Within PBEsol, B diffusion along the Rh(111)/β-Si3N4(0001) coincidence interface (matched at 25:3 surface cells, rotated by 30°, Si3N4 strained by 2% and 2%) (remark: the same calculation in r2SCAN missed its lab check; an idealized interface) is found to have a substitutional boron energy relative to the most stable boron state there of 0.43 eV and an energy of B in the interstitial position above its ground-state configuration there of 0.00 eV. grain-boundary diffusion of B along the Σ11 (113)[1-10] symmetric tilt boundary of fcc Cu was studied in RPBE (remark: the same calculation in r2SCAN missed its lab check), where its substitutional boron energy relative to the most stable boron state there equals 0.99 eV and its energy of B in the interstitial position above its ground-state configuration there equals 0.00 eV.